{"formula": "reaction Ni(CH2CHCH2)(Cp)* → Ni(CH2CHCH2)* + (Cp)* on Ni/Si-terminated NiSi(111) precovered with 7.8 Ni per nm²", "case": "1.16 nm² cell", "xc": "RPBE//rev-vdW-DF2", "remark": "an adsorbed state may be short-lived; only an estimate, as no saddle converged", "transition-state energy relative to the adsorbed reactant [eV]": 0.04}
{"formula": "elementary step RuCl2(CO)3* → RuCl(CO)3* + Cl* on CO-covered Ru(0001) with 7.9 preadsorbed CO per nm²", "case": "1.02 nm² cell", "xc": "optB88-vdW//rev-vdW-DF2", "remark": "the same calculation in rev-vdW-DF2 missed its lab check on clean surfaces' barriers", "transition-state energy relative to the adsorbed reactant [eV]": 0.21, "transition-state level on the energy profile, with the gas-phase reactant as zero [eV]": -2.16, "TS energy shift, covered minus clean surface, gas-referenced [eV]": 2.56}
{"formula": "RhCl(CO)2* → RhCl(CO)* + CO* on Rh(211) precovered with 5.6 Al atoms/nm²", "case": "cell cross-section 1.07 nm^2", "xc": "optB88-vdW//rev-vdW-DF2", "remark": "the same calculation in rev-vdW-DF2 missed its lab check on clean surfaces' barriers; a ligand is bound by another atom than usual; an adsorbed state may be short-lived; it may split as it lands", "transition-state energy relative to the adsorbed reactant [eV]": 0.05}
{"formula": "reaction Ti(CH3CH(CH3)O)3(CH3C(CH3)O)* → Ti(CH3CH(CH3)O)3* + CH3C(CH3)O* on Si/Ti-terminated C54-TiSi2(131) (axes a < b < c)", "xc": "RPBE//rev-vdW-DF2", "transition-state energy relative to the adsorbed reactant [eV]": 0.43}
{"formula": "cyclo[CH(CH3)CH2N(CH3)2SiHO]* + * → cyclo[CH(CH3)CH2N(CH3)2SiO]* + H* over Ni(111)", "xc": "RPBE//rev-vdW-DF2", "transition-state energy relative to the adsorbed reactant [eV]": 0.02}
{"formula": "the reaction ScCp2Cl* → Sc(cyclo[CCHCHCHCH])CpCl* + H* on Al/Sc-terminated Al3Sc(111) precovered with 6.9 CH3 per nm²", "case": "2.03 nm² cell", "xc": "optB88-vdW//rev-vdW-DF2", "remark": "the same calculation in rev-vdW-DF2 missed its lab check on clean surfaces' barriers; the barrier may be far too high, as the path may not begin at the reactant's lowest pose; the surface itself rearranges; the layer rearranges into a higher form than its reference, and a lower one may exist", "transition-state energy relative to the adsorbed reactant [eV]": 1.85, "transition-state level on the energy profile, with the gas-phase reactant as zero [eV]": 0.85}
{"formula": "the reaction Ti(N(CH3)2)3(Cp)* → Ti(N(CH3)2)2(Cp)* + N(CH3)2* on Si-terminated TiSi(210) (axes b < c < a)", "xc": "rev-vdW-DF2", "remark": "this method missed its lab check", "transition-state energy relative to the adsorbed reactant [eV]": 0.62, "transition-state level on the energy profile, with the gas-phase reactant as zero [eV]": -0.56}
{"formula": "reaction Ir(C2H4)2(Cp)* → Ir(cyclo[CCHCHCHCH])(C2H4)2* + H* on Ir(111) precovered with 3.7 NH per nm²", "case": "1.61 nm² cell", "xc": "RPBE//rev-vdW-DF2", "remark": "the layer has a lower arrangement that the search missed; the layer rearranges into a lower form than its reference; the search may have missed a lower arrangement of the layer", "transition-state energy relative to the adsorbed reactant [eV]": 0.88}
{"formula": "bond-breaking step that turns adsorbed CH2NC into adsorbed CHNC plus hydrogen adatom on Al/Ru-terminated RuAl(110)", "xc": "rev-vdW-DF2", "remark": "this method missed its lab check; the barrier may be far too high, as the path may not begin at the reactant's lowest pose", "transition-state energy relative to the adsorbed reactant [eV]": 0.51}
{"formula": "reaction cyclo[C(CH3)CH2CH2CHCH]* → MeCpH* + H* on Al-terminated D023-ZrAl3(110)", "case": "MeCpH: 1-methylcyclopentadiene", "xc": "rev-vdW-DF2", "remark": "this method missed its lab check", "transition-state energy relative to the adsorbed reactant [eV]": 1.18}
{"formula": "cleavage of H from cyclo[CH2CH2CH2CH2CH2]*, yielding cyclo[CH2CH2CH2CH2CH]* and H*, on the (101) facet of Al/Cu-terminated θ-CuAl2", "xc": "rev-vdW-DF2", "remark": "this method missed its lab check", "transition-state energy relative to the adsorbed reactant [eV]": 1.49, "transition-state level on the energy profile, with the gas-phase reactant as zero [eV]": 1.11}
{"formula": "adsorbed CH2CHCHCCH2 → adsorbed CH2CCHCCH2 + adsorbed H on η2-CuAl(001) with Al/Cu termination, lattice axes labelled so that b < c < a", "xc": "optB88-vdW//rev-vdW-DF2", "remark": "the same calculation in rev-vdW-DF2 missed its lab check", "transition-state energy relative to the adsorbed reactant [eV]": 1.45, "transition-state level on the energy profile, with the gas-phase reactant as zero [eV]": -1.21}
{"formula": "dissociation of adsorbed HCHO into adsorbed CH2 and O on I-precovered Mo(110) (6.2 I atoms per nm²)", "case": "1.12 nm² cell", "xc": "rev-vdW-DF2", "remark": "this method missed its lab check on clean surfaces' barriers", "transition-state energy relative to the adsorbed reactant [eV]": 0.38, "reverse Ea relative to isolated adsorbed products [eV]": 2.12, "TS energy shift, covered minus clean surface, gas-referenced [eV]": 0.94}
{"formula": "SiCl4(a) → SiCl3(a) + Cl(a) on Si-terminated Mo3Si(110) predosed to a coverage of 8.9 C atoms/nm²", "case": "1.35 nm² cell", "xc": "r²SCAN+rVV10//rev-vdW-DF2", "remark": "the same calculation in rev-vdW-DF2 missed its lab check on clean surfaces' barriers; the surface itself rearranges; may include a further rebuilding of the surface; a lower path may have been missed", "transition-state energy relative to the adsorbed reactant [eV]": 0.62, "transition-state level on the energy profile, with the gas-phase reactant as zero [eV]": 0.13}
{"formula": "the reaction Rh(acac)3* → Rh(CH3C(O)CC(CH3)O)(acac)2* + H* on Al/Rh-terminated RhAl(110)", "case": "acac: acetylacetonate", "xc": "RPBE//rev-vdW-DF2", "remark": "the barrier may be far too high, as the path may not begin at the reactant's lowest pose; the reactant is unbound in this method, so this means little", "transition-state energy relative to the adsorbed reactant [eV]": 1.26}
{"formula": "surface decomposition of CH2CHCH2* to CH2CHCH* + H* on the Al termination of NiAl(100)", "xc": "r²SCAN+rVV10//rev-vdW-DF2", "remark": "the same calculation in rev-vdW-DF2 missed its lab check", "transition-state energy relative to the adsorbed reactant [eV]": 1.34}